DFT results

compound & space group & case & functional & result \\
\hline
cubic UGe$_{3}$ & Pm$\bar{3}$m & (111) slab, 9.6 Å slab & HSE06 & density of states within about 0.2 eV of the Fermi level 0.680 states/eV per atom \\
WRh$_{2}$Cu & - & (100) thin film, ~8 Å thick ({110} of the parent tetragonal lattice) & r2SCAN & density of states within about 0.2 eV of the Fermi level 0.981 states/eV per atom \\
Pd4Ag & Immm & (110) surface, 9.0 Å film & HSE06 & density of states within about 0.2 eV of the Fermi level 0.881 states/eV per atom \\
hexagonal Ti$_{4}$GaC$_{2}$As & P$\bar{6}$m2 & (11$\bar{2}$0) slab, 7.7 Å slab & HSE06 & density of states within about 0.2 eV of the Fermi level 0.385 states/eV per atom \\
hexagonal NiCu$_{3}$ & P$\bar{6}$m2 & - & r2SCAN & density of states within about 0.2 eV of the Fermi level 0.467 states/eV per atom; mean Fermi velocity 6.090 10⁵ m/s; spin polarisation near the Fermi level -23.20 %; largest spin moment on one atom 0.372 μB \\
YIr$_{2}$P$_{2}$ & - & (100) thin film, with a thickness of about 8 Å, orientation given in the ordered crystal's own axes & PBEsol & density of states within about 0.2 eV of the Fermi level 0.494 states/eV per atom \\
trigonal ScHf$_{2}$N$_{3}$ & P$\bar{3}$m1 & (10$\bar{1}$0) slab, 11.0 Å slab & SOGGA & density of states within about 0.2 eV of the Fermi level 0.290 states/eV per atom \\
tetragonal Zr$_{4}$CN$_{3}$ & P4/mmm & - & rVV10 & density of states within about 0.2 eV of the Fermi level 0.308 states/eV per atom \\
rhombohedral CaTaN$_{2}$ & R$\bar{3}$m & - & PBEsol & density of states within about 0.2 eV of the Fermi level 0.317 states/eV per atom; mean Fermi velocity 6.018 10⁵ m/s; shear modulus (Hill average) 156.5 GPa; Young's modulus (Hill average) 377.6 GPa; elastic constant C11 435.3 GPa; elastic constant C12 101.5 GPa \\
hexagonal Ti$_{6}$SnSb$_{2}$ & P$\bar{6}$2m & (10$\bar{1}$0) slab, 18.6 Å slab & HSE06 & density of states within about 0.2 eV of the Fermi level 0.464 states/eV per atom \\
tetragonal BaPt$_{4}$Si$_{4}$ & I4/m & (001) slab, 9.2 Å slab & r2SCAN+SOC & density of states within about 0.2 eV of the Fermi level 0.333 states/eV per atom \\
trigonal AuPd$_{2}$InSn$_{2}$ & P$\bar{3}$m1 & (10$\bar{1}$0) slab, 11.9 Å slab & r2SCAN & density of states within about 0.2 eV of the Fermi level 0.379 states/eV per atom \\